- ordered CdS₀.₂₅Se₀.₂₅Te₀.₅ [P3m1, No. 156], P3m1 atomic arrangement with 40% mixed pairs: PBE volume 32.0 Å³ per atom